Calculated properties

formula; symmetry; case; theory; remark; result
the reaction Al(acac)(CH3)2* → Al(CH3)2* + acac* on Rh(211); -; acac: acetylacetonate; rev-vdW-DF2; "this method missed its lab check; only an estimate, as no saddle converged"; "reaction barrier measured from the adsorbed reactant 0.69 eV; E_TS relative to the gas-phase reactant -1.55 eV"
hexagonal Re; P6_3/mmc, no. 194; Se solute atom at an Re lattice site near the I2 SF on (0001); r2SCAN meta-GGA; "not checked against measurements; the reference site may not be converged"; "E_seg at the site nearest the fault plane, negative for binding 0.313 eV; E_seg at the most stable site near the fault, negative for binding -0.017 eV"
otherwise H-covered Si(001)-2×1 with rebonded SB steps; -; "reaction SiH2Cl* + H* → SiH2* + HCl(g) (elimination from an adsorbed fragment; the group's Cl leaves with the other site's H, and its Si atom bonds to that site) at two neighbouring rebonded atoms at a step's foot (Si-SiH2Cl and Si-H), 4.73 nm² cell"; r2SCAN+rVV10; -; "transition-state interatomic distance of the Cl–H bond made in the reaction 1.73 Å; transition-state interatomic distance of the Si–Si bond made in the reaction 2.70 Å; d(Si–Cl) at the TS (bond cleaved) 3.00 Å; d(Si–H) at the TS (bond cleaved) 1.84 Å; lower-bound estimate of the transition structure's imaginary frequency 820 cm-1"
orthorhombic TiSi2; Cmcm, no. 63; unsupported nanowire of diameter 0.55 nm with its axis along [001], made, longitudinal transport at 300 K, one 6-atom Ti2Si4 unit per period; r2SCAN meta-GGA; "not checked against measurements; magnetic here, unlike the bulk, perhaps spuriously"; "ballistic conductance G_b 2.43 G₀; ballistic conductance per unit cross-sectional area 0.790 ×10¹⁵ S/m²; specific ballistic conductance (G/A) divided by its bulk value 2.11; relative conductivity σ/σ_bulk (constant-τ approximation, same τ for both) 1.86; majority-spin fraction of the ballistic conductance 79 %"
4H-SiC (P63mc) doped with arsenic to 1.0×10²¹ cm⁻³ (2.08% of the carbon sites); -; charge-neutral periodic doping, hexagonal site bonded to 4 silicon atoms, cell fixed to the undoped r2SCAN lattice, dopant site symmetry 3m, no spin-orbit interaction; LAK on r2SCAN geometries; "not checked against measurements; another form is close in energy, and other methods may prefer it"; electron–dopant scattering potential (rms matrix element × cell volume) for states 1.18 Å⁻¹ apart and 0.00 eV from the band edge 77 eV Å³
Nb5GaSn2; I4/mcm; r2SCAN structure; r2SCAN + spin-orbit coupling + Boltzmann transport with a constant mean free path; the same calculation in r2SCAN missed its lab check; "ordinary Hall effect (OHE) coefficient in a weak a-axis magnetic field at 295 K (negative for electrons) -0.540 ×10⁻¹⁰ m³/C; 295 K low-field ordinary Hall coefficient (B along c, electrons negative, holes positive) -7.13 ×10⁻¹⁰ m³/C; direction-averaged initial slope dρ_H/dB of the ordinary Hall resistivity at 295 K (negative if electron-like) -2.74 ×10⁻¹⁰ m³/C"
bcc Ta Σ19[-111](532) STGB; -; -; r2SCAN meta-GGA; may depend on the cell's size; site-to-nucleus distance of the largest interstitial site 2.00 Å
GaN; -; substitutional erbium impurity at the gallium site, neutral charge state, defect density 1×10²⁰ cm⁻³; PBEsol (partly with r2SCAN force constants) + T-matrix and Boltzmann transport; "the same calculation in r2SCAN missed its lab check; from a small supercell, whose images affect the defect strongly"; "average rate of phonon scattering by defects at 1 THz from bond-stiffness changes alone 0.16 ns⁻¹; average rate of phonon scattering by defects at 1.5 THz from bond-stiffness changes alone 0.89 ns⁻¹; average rate of phonon scattering by defects at 2 THz from bond-stiffness changes alone 3.4 ns⁻¹; average rate of phonon scattering by defects at 3 THz from bond-stiffness changes alone 39 ns⁻¹; average rate of phonon scattering by defects at 4 THz from bond-stiffness changes alone 68 ns⁻¹; average rate of phonon scattering by defects at 6 THz from bond-stiffness changes alone 16 ns⁻¹"
otherwise H-covered Si(001)-2×1, with its top layer of Ge; -; reaction Cl* + H* → HCl(g) (recombinative desorption) at neighbouring atoms of two dimers in one row (Ge-Cl and Ge-H), 2.36 nm² cell; r2SCAN+rVV10; -; change in the reaction energy on including ZPE, with the products fully separated -0.06 eV
interstitial F in amorphous InGaZnO4 (cooled at 270 K/ps); -; mean over sites, Fermi level at the conduction band minimum, against ½F2; HSE06 (relaxed in HSE06); "a learned potential made the glass; not checked against measurements"; charged-state formation energy (q = -1) -3.32 eV
substitutional defect Mn_Hf in an unsupported 1T-HfSe2 sheet one monolayer thick; -; -; rev-vdW-DF2; -; stable defect charge q (E_F = midgap) 0.00 e
oxidation of the Ge–Si bond in the SiGe cluster model Ge(SiH3)(OH)2-SiH3 by H2O2 in aqueous solution; -; no further explicit waters, etchant at 1 mol/L, one-step oxidation; B3LYP-D4/C-PCM; "this method missed its lab check; B3LYP-D4 and ωB97M-V disagree, so the saddle may be misplaced; a lower path may exist; ωB97M-V's barriers for Ge and SiGe are far above those from measured etch rates"; Gibbs free energy increase at 25 °C between the two points that define the ωB97M-V barrier 127.2 kJ/mol
tetragonal (P42/nmc) HfO2 with Zr on 25% of the cation sites, with the dopants filling adjacent cation planes in turn, normal to the polar phase's b axis; -; stress-free, Hf24Zr8O64 cell; HSE06 hybrid DFT; "the same calculation in r2SCAN+rVV10 missed its lab check; functionals disagree widely"; "average clamped static dielectric constant 71.0; smallest principal value of ε_r^S (static) 17.5; ε_2^S (static, ε_1^S ≤ ε_2^S ≤ ε_3^S, principal values) 96.7; highest principal component of the static clamped-strain permittivity 98.9"
low-density SiO2 glass; -; one CH4 molecule, at the transition state in the bottleneck of one simulation cell, within a ring of 10 Si and 10 O, centered 2.79 Å from the nearest atom of the unperturbed glass, shortest contact H···O 2.42 Å; r2SCAN+rVV10; the glass is a bond-switching model; "7th highest harmonic frequency of the guest (host atoms fixed) 1320 cm-1; 8th highest harmonic frequency of the guest (host atoms fixed) 1320 cm-1; 9th highest harmonic frequency of the guest (host atoms fixed) 1310 cm-1; 10th highest harmonic frequency of the guest (host atoms fixed) 260 cm-1; 11th highest harmonic frequency of the guest (host atoms fixed) 250 cm-1; 12th highest harmonic frequency of the guest (host atoms fixed) 210 cm-1"
4H-SiC; -; pair made of a silicon vacancy and a substitutional fluorine impurity at the carbon site, 4H polytype, charge -2, spin 1/2, on the hexagonal site of Si and the quasi-cubic site of C, about C1 symmetry, nucleus: C with 4 Si at 1.88 to 1.92 Å, 2.91 Å from the atom with the most spin; HSE06 hybrid DFT; -; "carbon-13 contact hyperfine coupling 19.4 MHz; anisotropic ¹³C HFC A_aniso (A∥ = A_iso + 2A_aniso) 3.74 MHz; net unpaired spin inside the atomic Voronoi polyhedron 0.035 electrons; local s-channel spin population (PAW-sphere projection) 0.003 electrons; site-projected net spin of p character (PAW sphere) 0.019 electrons"
bare GaAs(110); -; "Cl atom (in Cl3Hf; bonded to Hf; one of 3 alike) of the adsorbed product of the step HfCl4 → HfCl3* + Cl*, coverage 0.74 per nm²"; PBEsol ΔSCF on r2SCAN+rVV10 geometries; "its lab check passed, but had no case like this; the product may have lower forms"; chlorine 2p3/2 ionisation energy referred to the adsorbate-free surface's vacuum level after calibration against a single measured line 204.70 eV
reaction Ni(CH3CH(CH2)CH3)(tmeda)Cl* + H* → Ni(tmeda)Cl* + CH3CH(CH3)CH3* on Al/Ni-terminated NiAl(110); -; tmeda: tetramethylethylenediamine; rev-vdW-DF2; this method puts whole depositions too far uphill; reaction energy for separately adsorbed reactants and products -1.56 eV
orthorhombic IrSi; -; geometry optimized at the r²SCAN level, axis convention b < a < c; r2SCAN + spin-orbit coupling; the lattice has imaginary phonons at 295 K in one or more functionals; specific Sharvin conductance, (111) plane 0.563 ×10¹⁵ S/m²
clean tungsten (110) surface; -; "MoOCl4 adsorbed on a full inhibitor layer of ethanol (bound by EtOH → C2H5O* + ½ H2; 6.7 per nm²), 1.48 nm² of surface per supercell"; transition-state theory on optB88-vdW//r2SCAN+rVV10; "not checked against measurements; each molecule is taken to wait as the bound ion; the adsorbed precursor is ionized, so this holds only at about one per cell; with estimated vibrations"; "Arrhenius desorption activation energy of the intact molecule at 400 °C 2.03 eV; log10 of the molecular desorption rate constant in s⁻¹ at 250 °C -3.0; log10 of the molecular desorption rate constant in s⁻¹ at 400 °C 1.4; log10 of the molecular desorption rate constant in s⁻¹ at 550 °C 4.2"
WSi2; -; (1 1 0) surface, C11b structure, unreconstructed; r2SCAN+rVV10 on rescaled PBEsol geometries; not checked against measurements; surface energy 2.71 J m-2
gaseous SeMeCl; -; name: chloro(methyl)selenium; r2SCAN-D4//ωB97X-D3(BJ); not checked against measurements; "vertical IE 8.69 eV; adiabatic ionisation potential (AIP) 8.62 eV; electron affinity E(optimized neutral) − E(optimized anion) 1.56 eV; E(neutral) − E(anion) at the anion's equilibrium geometry 2.79 eV"
Zr–N bond cleavage in Zr(OH)3-NHZr(OH)3 (a cluster model of an oxidized zirconium nitride surface) by HF2⁻ in aqueous solution; -; explicit solvation by 3 further H2O, 1 mol dm⁻³ etchant, mechanism in which the metal first coordinates the new ligand; ωB97M-V/SMD//B3LYP-D4; "this method missed its lab check; no saddle was found, so a constrained structure stands in for it; includes the metal's uptake of water; the metal may hold too few waters; forms with a further bridge, which can be much lower, were left out"; electronic energy of the third transition state (Zr–N bond breaking) with respect to the separated reactants -217.2 kJ/mol
Si-terminated bare CoSi2(111) surface (outermost trilayer Si-Co-Si); -; "C atom (bonded to O and Co; C-O 1.14 Å, C-Co 1.75 Å) of intact adsorbed Co(CO)3(NO), surface concentration Γ = 0.91 nm⁻²"; PBEsol ΔSCF on r2SCAN+rVV10 geometries; "its lab check passed, but had no case like this; at best metastable, as a reacted form is lower"; binding energy of the C 1s photoemission line (zero at the Fermi level, calibrated using one measured line) 286.53 eV
initially bare Cu(110), after adsorbing 8.4 I per nm²; -; 0.72 nm² cell; r2SCAN+rVV10; "a rebuilt layer, which a real surface needn't reach; this method missed its lab check on level shifts"; "work function Φ 5.20 eV; Δφ vs. the unmodified surface 0.66 eV"